DFT results

According to rev-vdW-DF2, MoReTe4 [P-6m2] has an atomic volume of 25.5 Å^3/atom.